{"formula": "Cu₂HgSnS₄", "sg": "I4̄2m, tetragonal", "case": "under uniaxial strain of +2% in the [110] direction, other dimensions fixed", "xc": "r²SCAN+SOC", "strain energy [meV/atom]": 3.007, "applied uniaxial stress (σ > 0 for tension) [GPa]": 2.239}
{"formula": "GaAlTeS", "sg": "P3m1", "case": "-1.6% biaxial strain in the (0001) plane", "xc": "HSE06+D3(BJ)", "calculated minimum direct energy gap [eV]": 1.611}
{"formula": "In6P3As2Sb", "sg": "P3m1", "xc": "DFT (PBEsol)", "V/N [Å3/atom]": 27.8}
{"formula": "TiNbAl₂", "sg": "P4/mmm, tetragonal", "xc": "DFT (PBEsol)", "elastic stiffness constant C13 [GPa]": 111.7, "elastic stiffness constant C33 [GPa]": 186.9, "elastic stiffness constant C44 [GPa]": 122.7, "free-carrier plasma energy averaged over all directions [eV]": 5.116, "bare in-plane plasma frequency ω_p,ab [eV]": 4.869, "ω_p ∥ c [eV]": 5.579}
{"formula": "CrB-type tantalum monoboride", "case": "(001) in-plane biaxial strain of +0.8%", "xc": "TM", "DOS near E_F (about ±0.2 eV) [states/eV per atom]": 0.218, "average band velocity magnitude at E_F [10⁵ m/s]": 6.458, "strain energy [meV/atom]": 2.700, "average in-plane normal stress (+ tensile, − compressive) [GPa]": 4.838}
{"formula": "SrMgPd₂Zn", "sg": "I4̄m2, tetragonal", "xc": "AM05", "DOS near E_F (about ±0.2 eV) [states/eV per atom]": 0.355}
{"formula": "Ga3AlNAs3", "sg": "Pmm2", "case": "on the lattice of Ga3AlNP3", "xc": "DFT (PBEsol)", "lowest zone-centre optic mode frequency (negative when imaginary) [cm⁻¹]": 44.42}
{"formula": "Li₂BaSe₂", "sg": "P3̄m1, trigonal", "xc": "PBEsol+D3(BJ)", "orientationally averaged effective hole mass (harmonic average) [m_e]": 0.510}
{"formula": "Cd₃ZnS₄", "sg": "P4̄3m, cubic", "xc": "DFT (PBEsol)", "extraordinary minus ordinary refractive index": 0.000}
{"formula": "La₂LiCuSi₂", "sg": "P6̄m2, hexagonal", "xc": "DFT (PBEsol)", "remark": "without LO-TO splitting", "highest optical phonon frequency at Γ [cm⁻¹]": 467}
{"formula": "Ca2N2F", "sg": "C2/c", "xc": "hybrid DFT (HSE06)", "lowest zone-centre optic mode frequency (negative when imaginary) [cm⁻¹]": 135.8}
{"formula": "Ba₃O₂Se", "sg": "P3̄m1, trigonal", "case": "constrained to the Ba₃O₂S lattice", "xc": "B1WC", "calculated minimum direct energy gap [eV]": 2.689}